Simulation summary

Within LAK on r2SCAN geometries, an O atom (neighbours Zn at 1.90 Å (which has 4 O), Zn at 1.96 Å (4 O), Zn at 2.01 Å (3 O), Zn at 2.06 Å (5 O); 3.57 Å from the defect) at an O vacancy holding one H (charge -1; as H on metal; the missing O was bonded to 1 Ga and 3 Zn; nearest metals Zn at 1.8 Å, Zn at 1.9 Å, Zn at 1.9 Å, Ga at 2.3 Å and Zn at 3.2 Å) in amorphous GaZnO_x (Ga/Zn = 1/2) (remark: such values missed their lab check; a learned potential made the glass; metals trap two of the electrons, and in HSE06 such forms are almost never as stable as charge +1) is found to have a ¹⁷O quadrupolar coupling constant C_Q of -1.60 MHz and an asymmetry parameter of the nuclear quadrupole interaction of 0.66.

An O atom (bonded to 3 In and 1 Zn; 3.64 Å from the defect) at an O vacancy with one H 3.7 Å away (charge -1; as H on metal; the missing O was bonded to 3 In; the metals nearest to the vacant site are In at 1.9 Å, In at 2.0 Å, In at 2.4 Å, In at 2.7 Å and Zn at 4.0 Å) in amorphous InZnO_x (In/Zn = 5/1) was studied in r2SCAN meta-GGA (remark: such values missed their lab check; a learned potential made the glass; the structure isn't a minimum in HSE06; it may ionize in a larger cell; metals trap two of the electrons, and in HSE06 such forms are almost never as stable as charge +1), where its ¹⁷O quadrupolar coupling constant C_Q equals -2.82 MHz and its asymmetry parameter of the nuclear quadrupole interaction equals 0.56.